1. AgInTe2 [I-42d]: PET-OMat-S (machine-learned potential) lowest optical phonon at the zone centre (negative if imaginary) 27.30 cm⁻¹
2. SnZrGe2O7 [C2]: HSE theoretical band gap 4.1 eV
3. As3SbY4 [Cmmm]: HSE elastic Debye temperature 337.7 K
4. CdSeTe3Zn3 [R3m], under 2 GPa: GGA-PBEsol (remark: doubtful) mean electronic relative permittivity 8.677, long-wavelength refractive index (mean over directions) 2.946